According to PBE, cubic Br6 K2 W1 [Fm-3m, no. 225] has a mass density of 4.184 g cm⁻³, a mean distance to the closest neighbouring atom of 2.806 Å, a length of lattice vector a of 10.56 Å and a mean nearest-neighbour distance of Br of 2.541 Å.
According to LDA, a (110)-cut slab of Al1 Rh1 (~8 Å thick, outermost Al replaced by Fe) has a density of electronic states g(E) within roughly 0.2 eV on either side of the Fermi level of 0.744 states/eV per atom, a spin polarization near the Fermi level of -34.84 % and a largest single-site spin moment (m_max) of 3.185 Bohr magnetons.